When an In atom (with a share of the trapped electrons; neighbours O at 2.12, 2.15, 2.18, 2.22 and 2.61 Å; nearest metal Ga at 2.61 Å; 3.73 Å from the defect) at interstitial H (charge -1; as a hydroxyl; nearest metals Ga at 2.3 Å, In at 2.4 Å, Ga at 2.6 Å, In at 2.6 Å and In at 3.4 Å) in amorphous In-Ga-O with In:Ga = 3:1 is calculated with r2SCAN (remark: such values missed their lab check, which had only other elements; a learned potential made the glass; it may ionize in a larger cell; metals trap two of the electrons, and in HSE06 such forms are almost never as stable as charge +1), the quadrupole coupling C_Q of ¹¹⁵In is 289 MHz and the field-gradient asymmetry η is 0.81.

We ran r2SCAN+rVV10 on a substrate-free ZrO2 film 5 cation layers thick, cut parallel to the (101) plane of the tetragonal P42/nmc crystal (indexed with a = 3.6 Å, b = 3.6 Å, c = 5.2 Å, 4 × (O → NH) per 45 Å² on each surface) (remark: not checked against measurements; sensitive to the arrangement of H) and found that its mean bond length of N bound to 4 cations (at the face with the higher vacuum level) is 2.13 Å, its mean Bader charge of N bound to 4 cations (at the face with the higher vacuum level) is -1.66 e, its mean bond length of NH2 bound to 2 cations (at the face with the higher vacuum level) is 2.34 Å, its mean Bader charge of NH2 bound to 2 cations (at the face with the higher vacuum level) is -0.66 e, its mean bond length of O bound to 3 cations (at the face with the higher vacuum level) is 2.16 Å and its mean Bader charge of O bound to 3 cations (at the face with the higher vacuum level) is -1.35 e.

When the reaction ZrCl4(g) + 2 SiCl4(g) + 6 H2(g) → ZrSi2(s) + 12 HCl(g) is calculated with RPBE//rev-vdW-DF2 (remark: this method missed its lab check, putting depositions too far uphill), the electronic reaction energy is 9.10 eV, the reaction free energy with each gas at 1 bar (200 °C) is 6.89 eV, the reaction free energy with each gas at 1 bar (300 °C) is 6.42 eV and the reaction free energy with each gas at 1 bar (400 °C) is 5.96 eV.

When CH3NC(CH3)O adsorbed on Co(0001) is calculated with RPBE//rev-vdW-DF2 (remark: the same calculation in rev-vdW-DF2 missed its lab check), the formation energy (against CH4(g), NH3(g), H2O(g) and H2(g)) is 3.91 eV.